According to rev-vdW-DF2, the splitting of surface-bound HCOOH into surface-bound COOH and H on the iridium (111) surface already carrying 1.2 ethylcyclopentadienyl ligands per square nanometer (slab cell with a surface area of 1.61 nm²) has a C-H distance in the transition state (breaking bond) of 1.18 Å, a magnitude of the transition state's imaginary frequency (rigid slab) of 106 cm-1, a net Bader charge on the adsorbate in the transition state of -0.40 e and a zero-point correction to the forward barrier of -0.06 eV.